Formula & Space group & System & Method & Remark & Substitution energy E$_{sub}$ [eV] \\
\hline
YRhAl$_4$Ge$_2$ & R-3m & substitutional Co on the Rh site, site fraction 1/4 & OFR2 & doubtful: it includes the strain energy of another functional's geometry & 1.14 \\
WMo$_2$Se$_2$Te$_4$ & P-6m2 & substitutional As on the Te site (site 2 of 2), site fraction 1/16 & TM & doubtful: it includes the strain energy of another functional's geometry & 0.78 \\
CaTiF$_6$ & Fm-3m & substitutional O on the F site, site fraction 1/24 & AM05 & doubtful: it includes the strain energy of another functional's geometry & 4.10 \\
Mg$_3$Pb$_3$P$_2$TeO$_{14}$ & P321 & substitutional As on the P site, site fraction 1/4 & HSE06 hybrid DFT & doubtful: it includes the strain energy of another functional's geometry & 4.30 \\
SnGe3SeTe3 & Pm & Cu substituting for Sn, 1 in 4 & r2SCAN meta-GGA & - & 0.56 \\
In$_5$Ga$_3$Te$_2$Se$_6$ & P1 & substitutional Cl on the Se site (site 3 of 6), site fraction 1/12 & r2SCAN+D4 & - & 0.72 \\
Rh2CoAl4 & P4/mmm & Ni substituting for Rh (site 1 of 2), 1 in 8 & MACE-MPA-0 (machine-learned potential) & - & 0.80 \\
Ru2CoAl3 & Fmmm & Pt substituting for Al (next to 2 Co and 6 Ru), 1 in 12 & r2SCAN meta-GGA & doubtful & 1.81 \\